DFT results

According to PET-OMAD-S (machine-learned potential), Sn₂SbAuS₅ [P3m1, no. 156] has a shear modulus (Hill average) of 6.80 GPa, a Young's modulus (Hill average) of 18.89 GPa, an elastic constant C11 of 55.56 GPa, an elastic constant C12 of 43.44 GPa, an elastic constant C13 of 14.11 GPa and an elastic constant C33 of 29.96 GPa. According to PBEsol, NbO₂ [I4₁/a, no. 88] ((001) biaxial strain, ε = +1.5%) has a lattice constant a of 9.745 Å, a lattice constant c of 5.914 Å, a density of 5.909 g/cm³, a mean distance to the nearest neighbour of 1.960 Å, a shortest distance from Nb to its first shell of neighbours of 1.938 Å and a longest distance from Nb to its first shell of neighbours of 2.170 Å. In experiments on unstrained NbO2 (tetragonal, I41/a), the density is 5.9 g/cm³ (theoretical density). According to PBE, ScInN₂ [R3m, no. 160] has a volume of 15.3 Å³ per atom. According to rev-vdW-DF2, ZrSeTe [P3m1, no. 156] has a density of states within about 0.2 eV of the Fermi level of 0.211 states/eV per atom and a mean Fermi velocity of 3.853 10⁵ m/s.